Calculated properties

Q: What does DFT (LDA) give for the (110) surface of NbO in Pm-3m (9.9 Å film)?
A: The surface energy σ is 3.08 J m-2.

Task: estimate the DFT-PBE result for the (001) surface of cubic CsO4Cl in F-43m (12.1 Å film).
Answer: surface energy σ 0.05 J m-2

Task: estimate the DFT-PBEsol result for trigonal ZnCd2STe2 (11-20) in P3m1, trigonal (6.5 Å film).
Answer: surface energy σ 0.32 J m-2

Task: estimate the DFT-PBE result for wolframite nickel tungsten oxide (0 0 1) (5.0 Å film).
Answer: surface energy σ 0.86 J m-2

Q: What does DFT-PBEsol give for the (010) surface of CdHgZn2S4 in Cm (3.9 Å film)?
A: The surface energy σ is 0.29 J m-2.

Task: estimate the DFT (LDA) result for orthorhombic BiCdS2Cl (0 0 1) in Pnma, orthorhombic (18.8 Å film) (remark: doubtful: it includes the strain energy of another functional's geometry).
Answer: surface energy σ 0.56 J m-2

Task: estimate the PET-OMAD-S (machine-learned potential) result for orthorhombic Mo2WTa2 (0 1 0) in Fmmm, orthorhombic (4.6 Å film).
Answer: surface energy σ 2.83 J m-2

Q: What does WC give for the (110) surface of L10 NiZn in P4/mmm (7.7 Å film) (remark: doubtful: it includes the strain energy of another functional's geometry)?
A: The surface energy σ is 1.92 J m-2.

Task: estimate the DFT-PBE result for orthorhombic Al3PN2 (1 1 0) in Cmc2_1, orthorhombic (10.1 Å film).
Answer: surface energy σ 1.21 J m-2

Q: What does WC give for tetragonal ordered Sn0.5Ge0.5Te (1 1 0) in P4/mmm, tetragonal (6.1 Å film)?
A: The surface energy σ is 0.22 J m-2.

Q: What does rSCAN give for monoclinic In4Au (1 0 0) in C2/m, monoclinic (9.1 Å film) (remark: doubtful: it includes the strain energy of another functional's geometry)?
A: The surface energy σ is 0.41 J m-2.

Task: estimate the DFT (r2SCAN) result for monoclinic AlScIn2N4 (0 1 0) in Cm, monoclinic (6.9 Å film) (remark: doubtful: it includes the strain energy of another functional's geometry).
Answer: surface energy σ 1.51 J m-2